{"formula": "an O vacancy near the interface of amorphous SiO2 on amorphous InGaZnO4 (model 2)", "case": "1.2 Å into the amorphous InGaZnO4 from interface 1", "xc": "HISS", "remark": "one site in one model; one charge is only metastable; the defect moves or rebonds away from this site; an unsure charge correction; a lower structure may be missing; the same calculation in HSE06 missed its lab check", "trap energy ET − EV for the +2/+1 transition, with respect to the a-InGaZnO4 valence band [eV]": 6.73, "trap energy ET − EV for the +2/0 transition, with respect to the a-InGaZnO4 valence band [eV]": 4.70}
{"formula": "nitrogen substituting for oxygen near the interface of amorphous Al2O3 on amorphous InGaZnO4", "case": "0.6 Å from interface 2 in a-InGaZnO4, coordinated by 1 Al, 1 Ga and 1 In", "xc": "TASK", "remark": "one site in one model; one charge is only metastable; the glass itself may hold the carrier; includes a wider rearrangement of the stack; not converged with the cell's size; an unsure charge correction; the same calculation in HSE06 missed its lab check", "trap energy ET − EV for the +2/+1 transition, with respect to the a-InGaZnO4 valence band [eV]": -0.70}
{"formula": "Fe_Ga-H complex near the a-HfO2/a-InGaZnO4 interface", "case": "a-InGaZnO4 side of interface 1, d = 2.9 Å", "xc": "r2SCAN", "remark": "one site in one model; the glass itself may hold the carrier; not checked against measurements", "trap energy ET − EV for the +2/+1 transition, with respect to the a-InGaZnO4 valence band [eV]": 0.55}